DFT results

clean Ru(0001), C atom (bonded to H and 2 C, and to 2 Ru of the surface; one of 2 alike) of intact adsorbed (2,4-dimethylpentadienyl)(ethylcyclopentadienyl)ruthenium, areal coverage of 0.99 per square nanometer by RPBE ΔSCF on r2SCAN+rVV10 geometries (remark: its lab check passed, but had no case like this; partly dissociated, with a bond stretched by over 18%) => C 1s core-level binding energy relative to EF (calibrated against one experimental peak) 284.72 eV
amorphous Al2O3 with 7.2 F atoms/nm², C atom (bonded to H and 2 C; one of 3 alike) of intact adsorbed pyridine, areal coverage of 0.90 per square nanometer by r2SCAN ΔSCF on r2SCAN+rVV10 geometries (remark: its lab check passed, but had no case like this; one small patch, and a learned potential made the glass; the surface is metastable, as it has a lower form) => EB(C 1s) (adsorbate-free surface E_vac = 0, calibrated to one experimental line) 292.05 eV
hydroxylated α-cristobalite SiO2(101) (single silanols, 4.9 OH/nm²), C atom (bonded to 3 H and C; one of 4 alike) of intact adsorbed Hf(OEt)4, areal coverage of 0.61 per square nanometer by PBEsol ΔSCF on r2SCAN+rVV10 geometries (remark: its lab check passed, but had no case like this; at best metastable, as a reacted form is lower) => EB(C 1s) (adsorbate-free surface E_vac = 0, calibrated to one experimental line) 290.11 eV
Cl-covered Si(100)-p(2×1) with all dimers doubly occupied (one Cl per dimer Si), C atom (in CH2O2; bonded to H and 2 O, and to Si of the surface) of reacted HCOOH (inserted into a surface Si-Si bond), areal coverage of 0.85 per square nanometer by r2SCAN ΔSCF on r2SCAN+rVV10 geometries (remark: other products may be lower) => EB(C 1s) (adsorbate-free surface E_vac = 0, calibrated to one experimental line) 292.48 eV
bare Mo(110), C atom (in C2H5; bonded to 2 H and C, and to 3 Mo of the surface; one of 2 alike) of the adsorbed product of the step ZnEt* → Zn* + Et* (earlier: ZnEt2 dissociates at its bond to Et), coverage 0.89 per nm² by r2SCAN ΔSCF on r2SCAN+rVV10 geometries (remark: its lab check passed, but had no case like this; the product may have lower forms) => C 1s core-level binding energy relative to EF (calibrated against one experimental peak) 284.62 eV
clean Rh(111), C atom (in C2H6In; bonded to 3 H and In; one of 2 alike) of the adsorbed product of the step InMe3 → InMe2* + Me*, areal coverage of 1.01 per square nanometer by r2SCAN ΔSCF on r2SCAN+rVV10 geometries (remark: its lab check passed, but had no case like this; the product may have lower forms) => C 1s core-level binding energy relative to EF (calibrated against one experimental peak) 282.80 eV
clean monoclinic HfO2(001) surface, C atom (in C2H3O; bonded to 3 H and C) of reacted acetic acid (split into C2H3O (on Hf and O) and OH (on Hf)), areal coverage of 0.95 per square nanometer by r2SCAN ΔSCF on r2SCAN+rVV10 geometries (remark: its lab check passed, but had no case like this; the surface is metastable, as it has a lower form; other products may be lower) => EB(C 1s) (adsorbate-free surface E_vac = 0, calibrated to one experimental line) 291.14 eV
bare monoclinic ZrO2(-111), C atom (in C2H3O2; bonded to 3 H and C) of reacted acetic acid (split into C2H3O2 (on Zr) and H (on O)), coverage 0.75 per nm² by PBEsol ΔSCF on r2SCAN+rVV10 geometries (remark: its lab check passed, but had no case like this; other products may be lower) => EB(C 1s) (adsorbate-free surface E_vac = 0, calibrated to one experimental line) 290.67 eV
(111)-oriented CoSi2 with a bare surface ending in the atomic planes Si, Co, Si, C atom (bonded to 3 H and N; one of 6 alike) of intact adsorbed SiH(NMe2)3, areal coverage of 0.91 per square nanometer by PBEsol ΔSCF on r2SCAN+rVV10 geometries (remark: its lab check passed, but had no case like this; at best metastable, as a reacted form is lower; the hole is probably overscreened in this small cell) => C 1s core-level binding energy relative to EF (calibrated against one experimental peak) 286.05 eV
clean Ir(111), C atom (in CO; bonded to O, and to Ir of the surface; one of 2 alike) of reacted CoCp(CO)2 (split into C5H5Co (on Ir) and 2 × CO (on Ir)), areal coverage of 0.98 per square nanometer by PBEsol ΔSCF on r2SCAN+rVV10 geometries (remark: its lab check passed, but had no case like this; other products may be lower) => C 1s core-level binding energy relative to EF (calibrated against one experimental peak) 286.20 eV
clean W(110), C atom (bonded to 3 H and Si; one of 3 alike) of intact adsorbed SiMe3(OMe), areal coverage of 0.88 per square nanometer by PBEsol ΔSCF on r2SCAN+rVV10 geometries (remark: its lab check passed, but had no case like this; the hole is probably overscreened in this small cell; a charge-transfer final state, so the main line may lie higher) => C 1s core-level binding energy relative to EF (calibrated against one experimental peak) 285.23 eV
a-Si3N4 with 4.3 NH2/nm² and 4.3 NH/nm², C atom (bonded to 3 H and Al; one of 3 alike) of intact adsorbed AlMe3, areal coverage of 0.86 per square nanometer by r2SCAN ΔSCF on r2SCAN+rVV10 geometries (remark: its lab check passed, but had no case like this; one small patch, and a learned potential made the glass; the surface is metastable, as it has a lower form) => EB(C 1s) (adsorbate-free surface E_vac = 0, calibrated to one experimental line) 287.02 eV
bare (110) face of RuAl, C atom (bonded to O and 2 C, and to Ru of the surface) of intact adsorbed acetone, areal coverage of 1.00 per square nanometer by r2SCAN ΔSCF on r2SCAN+rVV10 geometries (remark: its lab check passed, but had no case like this) => C 1s core-level binding energy relative to EF (calibrated against one experimental peak) 285.35 eV